{"compound": "O_i point defect near the interface of a-HfO2 on a-In2O3", "system": "2.5 Å into the amorphous HfO2 from interface 1, bonded to 2 Hf + 1 O at charge +2, bonded to 3 Hf at charge -2", "method": "DFT (r2SCAN)", "remark": "one site in one model; a metastable level in HSE06; the same calculation in HSE06 missed its lab check", "defect level (+1/0) above E_V of a-In2O3 [eV]": 0.11}